Relaxed structures from a DFT study of Ga on Zr's site next to N on O's site in ZrO2 (P21/c)

They can include metastable forms and reference structures, such as a clean host or a free molecule. Learned potentials proposed many of the starting structures, and made any amorphous part.

A periodic cell (GaNO95Zr47, charge +4), relaxed in r2SCAN:
144
Lattice="-4.2817 -10.4501 -5.2588 4.2817 -10.4501 5.2588 -11.1779 5.2251 5.2588" pbc="T T T"
Zr -3.387 -10.246 -3.722
O -4.955 -9.12 -2.723
O -4.475 -11.818 -2.517
O -4.476 -6.59 -2.499
O -2.581 -14.749 -1.819
O -7.788 -9.577 -1.789
O -2.628 -9.551 -1.818
O -2.627 -4.429 -1.787
Zr -6.078 -10.695 -1.576
Zr -6.065 -5.426 -1.535
Zr -3.797 -13.285 -1.1
Zr -3.813 -8.053 -1.105
Zr -8.98 -8.035 -1.102
O -2.027 -17.424 -0.827
O -7.244 -12.227 -0.84
O -12.423 -6.962 -0.792
O -2.096 -7.009 -0.776
O -7.258 -6.914 -0.791
O -2.161 -12.036 -0.624
O -0.265 -19.634 -0.101
O -5.363 -14.396 -0.113
O -0.238 -14.376 -0.126
O -10.522 -9.181 -0.122
O -5.456 -9.171 -0.112
O -0.225 -9.177 -0.136
O -10.596 -3.997 -0.13
O -0.235 -3.974 -0.1
O -5.423 -3.927 -0.121
O -4.952 -11.718 0.076
O -10.074 -6.494 0.097
O -4.912 -6.495 0.126
O -8.196 -3.431 0.707
O -3.028 -13.917 0.82
O -8.199 -8.676 0.838
O -13.378 -3.508 0.803
O -3.07 -3.509 0.829
O -3.06 -8.87 0.908
Zr -1.212 -12.968 1.02
Zr -1.308 -18.073 1.133
Zr -6.537 -12.872 1.082
Zr -11.641 -7.624 1.099
Zr -1.333 -7.648 1.121
Zr -6.525 -7.544 1.102
Zr -11.667 -2.408 1.112
Zr -1.323 -2.421 1.105
Zr -6.432 -2.41 1.171
Zr -4.458 -10.226 1.35
Zr 0.944 -10.232 1.432
Zr 0.934 -15.501 1.534
Zr -4.242 -15.446 1.524
Zr -9.383 -10.225 1.504
Zr -9.416 -4.979 1.501
Zr -4.242 -5.023 1.538
Zr 0.912 -5.005 1.528
Zr -4.22 0.256 1.573
O -2.514 -16.519 1.816
O -7.606 -11.255 1.776
O -2.532 -6.126 1.809
O -7.692 -6.044 1.803
O -7.672 -0.923 1.796
O -2.508 -0.866 1.793
O -12.866 -6.162 1.873
O -2.803 -11.516 2.249
O -5.882 -14.364 2.499
O -0.649 -14.377 2.514
O -10.951 -9.103 2.512
O -0.648 -9.133 2.487
O -10.987 -3.876 2.496
O -0.674 -3.906 2.525
O -5.837 -3.844 2.527
O -5.83 1.353 2.503
O -0.138 -11.866 2.648
O -5.569 -9.1 2.629
O -5.348 -17.016 2.721
O -10.466 -11.788 2.73
O -5.358 -11.803 2.733
O -10.485 -6.551 2.718
O -0.193 -6.566 2.744
O -10.494 -1.341 2.747
O -5.335 -1.331 2.743
O -5.41 -6.515 2.754
O -8.664 -14.814 3.426
O -3.49 -14.695 3.409
O -8.62 -9.565 3.441
O -8.66 -4.301 3.412
O -8.615 0.927 3.36
N -2.476 -11.334 3.452
O -3.529 -4.396 3.472
O 1.427 -9.771 3.598
Zr -6.966 -15.966 3.7
Zr -12.036 -10.66 3.697
Zr -12.079 -5.429 3.719
Zr -6.977 -5.392 3.739
Zr -1.779 -5.435 3.715
Zr -6.923 -0.208 3.72
Zr -6.94 -10.68 3.758
Zr -12.06 -0.247 3.762
Ga -0.645 -10.494 3.873
Zr -4.882 -13.374 4.114
Zr -9.797 -8.031 4.114
Zr 0.51 -13.367 4.156
Zr -9.854 -13.295 4.159
Zr 0.524 -7.927 4.19
Zr -9.841 -2.794 4.155
Zr -4.7 -2.83 4.169
Zr -9.855 2.378 4.157
O -3.094 -11.963 4.31
Zr -4.805 -7.878 4.273
O 2.222 -12.266 4.42
O -8.097 -12.207 4.425
O -2.944 -7.07 4.354
O -8.091 -6.957 4.445
O -8.117 -1.701 4.462
O -6.3 -9.174 5.181
O -0.996 -9.169 5.156
O -6.28 -3.966 5.165
O -10.906 -6.495 5.319
O -10.913 -11.701 5.366
O -5.774 -11.743 5.359
O -0.57 -11.737 5.362
O -5.794 -6.502 5.397
O -0.653 -6.486 5.356
O -10.946 -1.282 5.389
O -5.767 -1.268 5.366
O -10.952 3.952 5.376
O -3.859 -8.874 5.87
O -9.065 1.694 6.041
O -9.127 -8.693 6.096
O 1.23 -8.634 6.144
O -9.085 -3.463 6.101
O -3.964 -3.486 6.094
Zr -2.2 -7.665 6.321
Zr -7.407 -7.643 6.413
Zr -7.342 -2.373 6.366
Zr -5.124 -10.25 6.78
Zr -5.158 -5 6.828
O -3.447 -6.194 7.042
O -8.539 -11.349 7.089
O -8.523 -6.047 7.067
O -8.542 -0.881 7.1
O -6.712 -9.128 7.792
O -6.738 -3.875 7.807
O -6.249 -6.578 8.019
Zr -7.822 -5.459 9.031

A periodic cell (GaNO95Zr47, charge +3, net moment 1 μB), relaxed in r2SCAN:
144
Lattice="-4.2817 -10.4501 -5.2588 4.2817 -10.4501 5.2588 -11.1779 5.2251 5.2588" pbc="T T T"
Zr -3.382 -10.243 -3.721
O -4.95 -9.117 -2.725
O -4.479 -11.813 -2.513
O -4.473 -6.583 -2.494
O -2.573 -14.729 -1.852
O -7.78 -9.571 -1.804
O -2.621 -9.548 -1.815
O -2.626 -4.387 -1.795
Zr -6.071 -10.69 -1.56
Zr -6.067 -5.435 -1.529
Zr -3.799 -13.295 -1.101
Zr -3.816 -8.059 -1.096
Zr -8.973 -8.045 -1.103
O -2.052 -17.369 -0.79
O -7.252 -12.214 -0.836
O -12.423 -6.951 -0.79
O -2.1 -6.996 -0.772
O -7.245 -6.936 -0.784
O -2.173 -12.04 -0.627
O -0.247 -19.628 -0.105
O -5.375 -14.398 -0.124
O -0.244 -14.373 -0.114
O -10.521 -9.182 -0.126
O -5.421 -9.187 -0.102
O -0.226 -9.176 -0.118
O -10.593 -3.997 -0.128
O -0.238 -3.964 -0.109
O -5.414 -3.934 -0.127
O -4.952 -11.726 0.087
O -10.072 -6.501 0.105
O -4.91 -6.498 0.13
O -8.203 -3.453 0.712
O -3.017 -13.983 0.78
O -8.188 -8.7 0.829
O -13.367 -3.517 0.8
O -3.077 -3.486 0.823
O -3.046 -8.849 0.919
Zr -1.304 -18.066 1.13
Zr -6.536 -12.87 1.083
Zr -1.262 -12.92 1.072
Zr -11.643 -7.622 1.102
Zr -6.505 -7.572 1.103
Zr -1.333 -7.636 1.122
Zr -11.665 -2.403 1.115
Zr -6.459 -2.398 1.127
Zr -1.323 -2.409 1.102
Zr -4.386 -10.27 1.395
Zr -4.242 -15.463 1.515
Zr 0.92 -15.481 1.535
Zr -9.39 -10.226 1.509
Zr 0.951 -10.223 1.472
Zr -9.415 -4.985 1.502
Zr -4.246 -5.008 1.527
Zr 0.913 -5.004 1.522
Zr -4.217 0.244 1.555
O -2.52 -16.551 1.836
O -7.637 -11.28 1.79
O -7.694 -6.07 1.801
O -2.526 -6.109 1.802
O -7.685 -0.923 1.8
O -2.515 -0.875 1.804
O -12.868 -6.168 1.883
O -2.803 -11.591 2.13
O -5.875 -14.371 2.49
O -0.656 -14.351 2.518
O -10.954 -9.098 2.512
O -0.642 -9.122 2.518
O -10.989 -3.877 2.504
O -0.674 -3.904 2.517
O -5.839 -3.844 2.504
O -5.823 1.345 2.492
O -5.557 -9.117 2.625
O -5.354 -17.031 2.728
O -10.477 -11.783 2.737
O -5.385 -11.819 2.732
O -0.168 -11.8 2.694
O -0.189 -6.567 2.743
O -10.493 -6.55 2.735
O -5.403 -6.524 2.748
O -10.501 -1.338 2.747
O -5.342 -1.334 2.731
O -8.653 -14.807 3.417
O -3.512 -14.758 3.413
N -2.729 -11.17 3.419
O -8.619 -9.553 3.436
O -8.652 -4.297 3.397
O -8.61 0.934 3.352
O 1.596 -9.625 3.489
O -3.528 -4.392 3.463
Zr -6.957 -15.958 3.703
Zr -12.042 -10.652 3.713
Zr -12.079 -5.434 3.738
Zr -6.974 -5.4 3.724
Zr -1.774 -5.441 3.713
Zr -6.923 -0.211 3.713
Zr -6.943 -10.686 3.754
Ga -0.959 -10.493 3.846
Zr -12.074 -0.239 3.756
Zr -4.853 -13.374 4.105
Zr -9.815 -8.035 4.132
Zr -9.85 2.378 4.15
Zr -9.849 -13.293 4.156
Zr 0.491 -13.321 4.154
Zr 0.545 -7.971 4.17
Zr -9.843 -2.802 4.153
Zr -4.703 -2.831 4.152
O -3.117 -12.057 4.286
Zr -4.795 -7.894 4.259
O -2.94 -7.075 4.345
O -8.111 -12.196 4.436
O 2.2 -12.212 4.436
O -8.101 -6.948 4.448
O -8.125 -1.691 4.459
O -0.994 -9.162 5.149
O -6.276 -3.968 5.147
O -6.295 -9.176 5.171
O -0.629 -11.715 5.348
O -10.91 -11.703 5.373
O -5.794 -11.743 5.363
O -10.923 -6.5 5.353
O -5.786 -6.507 5.382
O -0.659 -6.49 5.36
O -10.946 -1.277 5.383
O -5.773 -1.271 5.362
O -10.942 3.952 5.378
O -3.86 -8.866 5.877
O -9.056 1.684 6.024
O -9.11 -8.707 6.086
O 1.251 -8.672 6.109
O -9.068 -3.48 6.062
O -3.961 -3.492 6.077
Zr -2.197 -7.66 6.323
Zr -7.398 -7.643 6.4
Zr -7.347 -2.372 6.36
Zr -5.127 -10.252 6.772
Zr -5.146 -4.998 6.812
O -3.44 -6.189 7.038
O -8.553 -11.35 7.096
O -8.53 -6.08 7.068
O -8.552 -0.896 7.107
O -6.709 -9.126 7.785
O -6.715 -3.873 7.788
O -6.233 -6.577 8.006
Zr -7.801 -5.447 9.013

A periodic cell (GaNO95Zr47, charge +2), relaxed in r2SCAN:
144
Lattice="-4.2817 -10.4501 -5.2588 4.2817 -10.4501 5.2588 -11.1779 5.2251 5.2588" pbc="T T T"
Zr -3.383 -10.242 -3.715
O -4.951 -9.118 -2.717
O -4.479 -11.808 -2.504
O -4.472 -6.585 -2.489
O -2.582 -14.739 -1.852
O -7.779 -9.573 -1.804
O -2.621 -9.555 -1.806
O -2.627 -4.374 -1.795
Zr -6.06 -10.681 -1.533
Zr -6.067 -5.443 -1.526
Zr -3.802 -13.294 -1.094
Zr -3.821 -8.071 -1.075
Zr -8.967 -8.05 -1.102
O -2.064 -17.366 -0.784
O -7.252 -12.208 -0.834
O -7.235 -6.954 -0.786
O -2.102 -6.995 -0.772
O -12.417 -6.948 -0.795
O -2.152 -12.073 -0.662
O -0.245 -19.631 -0.104
O -5.382 -14.404 -0.126
O -0.237 -14.385 -0.116
O -10.525 -9.181 -0.128
O -5.406 -9.194 -0.08
O -0.229 -9.179 -0.112
O -10.584 -3.986 -0.126
O -0.239 -3.963 -0.108
O -5.408 -3.938 -0.137
O -4.942 -11.732 0.108
O -10.069 -6.499 0.106
O -4.91 -6.498 0.135
O -8.199 -3.454 0.714
O -3.018 -13.993 0.78
O -8.191 -8.705 0.831
O -13.369 -3.521 0.801
O -3.083 -3.472 0.823
O -3.046 -8.822 0.93
Zr -1.307 -18.067 1.131
Zr -6.532 -12.867 1.085
Zr -1.273 -12.9 1.098
Zr -11.643 -7.618 1.1
Zr -6.486 -7.601 1.11
Zr -1.338 -7.633 1.128
Zr -11.664 -2.405 1.113
Zr -6.476 -2.37 1.081
Zr -1.328 -2.402 1.107
Zr -4.243 -15.465 1.515
Zr 0.916 -15.479 1.535
Zr -4.317 -10.314 1.482
Zr -9.398 -10.226 1.511
Zr 0.942 -10.222 1.493
Zr -9.408 -4.984 1.497
Zr -4.253 -4.997 1.522
Zr 0.908 -5.004 1.524
Zr -4.218 0.235 1.546
O -2.52 -16.561 1.837
O -7.666 -11.295 1.797
O -7.689 -6.079 1.795
O -2.523 -6.092 1.798
O -7.695 -0.917 1.81
O -2.512 -0.873 1.812
O -12.863 -6.158 1.874
O -2.737 -11.573 2.033
O -5.864 -14.371 2.486
O -0.654 -14.347 2.514
O -10.962 -9.096 2.51
O -0.632 -9.114 2.528
O -10.987 -3.879 2.507
O -0.677 -3.899 2.517
O -5.841 -3.835 2.487
O -5.821 1.343 2.491
O -5.589 -9.114 2.633
O -5.353 -17.035 2.732
O -10.488 -11.784 2.74
O -5.423 -11.835 2.727
O -0.179 -11.784 2.712
O -10.493 -6.551 2.738
O -0.191 -6.565 2.747
O -5.395 -6.527 2.746
O -5.346 -1.33 2.721
O -10.505 -1.338 2.752
N -2.904 -10.981 3.348
O -8.648 -14.804 3.414
O -3.509 -14.779 3.415
O -8.628 -9.551 3.437
O -8.649 -4.297 3.391
O -8.615 0.931 3.363
O 1.646 -9.586 3.462
O -3.532 -4.389 3.462
Zr -6.943 -15.942 3.707
Zr -12.052 -10.654 3.722
Zr -12.077 -5.439 3.742
Zr -6.97 -5.404 3.712
Zr -1.777 -5.444 3.715
Zr -6.924 -0.214 3.711
Zr -6.95 -10.685 3.752
Ga -1.12 -10.51 3.825
Zr -12.082 -0.238 3.757
Zr -4.808 -13.343 4.102
Zr 0.48 -13.302 4.149
Zr -9.825 -8.039 4.138
Zr -4.706 -2.828 4.141
Zr -9.85 -13.295 4.155
Zr 0.535 -7.997 4.166
Zr -4.791 -7.918 4.249
Zr -9.846 -2.808 4.154
Zr -9.847 2.379 4.151
O -3.185 -12.004 4.278
O -2.937 -7.084 4.339
O -8.129 -12.191 4.441
O 2.196 -12.198 4.442
O -8.105 -6.944 4.449
O -8.129 -1.693 4.459
O -1.002 -9.169 5.145
O -6.274 -3.969 5.136
O -6.299 -9.176 5.174
O -0.649 -11.708 5.336
O -10.915 -11.712 5.379
O -5.825 -11.734 5.373
O -10.924 -6.501 5.365
O -5.78 -6.512 5.374
O -0.661 -6.494 5.363
O -10.946 -1.277 5.384
O -5.779 -1.272 5.359
O -10.939 3.951 5.383
O -3.871 -8.85 5.899
O -9.059 1.69 6.029
O -9.104 -8.712 6.085
O 1.253 -8.686 6.1
O -9.065 -3.491 6.052
O -3.961 -3.493 6.068
Zr -2.195 -7.661 6.325
Zr -7.394 -7.64 6.395
Zr -7.352 -2.376 6.358
Zr -5.135 -10.252 6.771
Zr -5.136 -4.999 6.802
O -3.428 -6.177 7.035
O -8.557 -11.35 7.1
O -8.537 -6.093 7.075
O -8.557 -0.899 7.103
O -6.709 -9.124 7.786
O -6.706 -3.876 7.779
O -6.227 -6.577 8.003
Zr -7.795 -5.447 9.009
